Computed values

Q: What does r2SCAN give for an In atom (bonded to 6 O; 3.26 Å from the defect) at interstitial H (charge -1; as a hydroxyl; nearest metals In at 2.7 Å, In at 2.7 Å, In at 2.7 Å, In at 2.8 Å and Ga at 3.1 Å) in amorphous In-Ga-Zn-O (In:Ga:Zn = 3:1:1) (remark: not checked against measurements; a learned potential made the glass; metals trap two of the electrons, and in HSE06 such forms are almost never as stable as charge +1; includes a lasting rearrangement of the glass; without the cell's charged background, about 0.2 eV higher per unit of positive charge; with the core hole its sign may differ)?
A: The initial-state In 1s core-level binding energy shift relative to the In average in the defect-free film is -0.22 eV and the ΔE$_{B}$(In 1s, initial state) with respect to the same site in the defect-free cell is -0.46 eV.